Simulation summary

When Sc3Y13 in Amm2 is calculated with r²SCAN, the shear elastic modulus is 28.5 GPa, the Young modulus is 70.1 GPa, the Poisson's ratio ν is 0.23, the ρ is 4.18 g/cm³, the inverse volume compressibility is 42.9 GPa and the elastic anisotropy index Aᵁ is 0.06.
We ran r²SCAN on ZrHfCTe in P63mc and found that its shear elastic modulus is 100 GPa, its Young modulus is 245 GPa, its Poisson's ratio ν is 0.22, its ρ is 9.49 g/cm³, its inverse volume compressibility is 146 GPa and its elastic anisotropy index Aᵁ is 0.05.
When CuSc3Se in Cmcm is calculated with r²SCAN, the shear elastic modulus is 35.3 GPa, the Young modulus is 92.1 GPa, the Poisson's ratio ν is 0.30, the ρ is 4.42 g/cm³, the inverse volume compressibility is 77.3 GPa and the elastic anisotropy index Aᵁ is 0.98.
When Au2PtPd in R3m is calculated with r²SCAN, the shear elastic modulus is 44.2 GPa, the Young modulus is 123 GPa, the Poisson's ratio ν is 0.39, the ρ is 17.8 g/cm³, the inverse volume compressibility is 189 GPa and the elastic anisotropy index Aᵁ is 1.0.